Simulation summary

a-Al2O3 functionalized with OH at 7.2 groups/nm², surface Al atom (bonded to 5 O, and to O of the adsorbate; 1.8 Å below the adsorbate-free surface's top heavy atom) beside intact adsorbed Ti(OMe)4, areal coverage of 0.90 per square nanometer | r2SCAN ΔSCF on r2SCAN+rVV10 geometries (remark: its lab check passed, but had no case like this; one small patch, and a learned potential made the glass; the surface is metastable, as it has a lower form) | core-level Al 2p3/2 binding-energy shift (relative to the substrate's own line) 0.77 eV | initial-state part of the Al 2p3/2 shift (relative to the substrate's own line) 0.72 eV | final-state (screening) part of the Al 2p3/2 shift (relative to the substrate's own line) 0.05 eV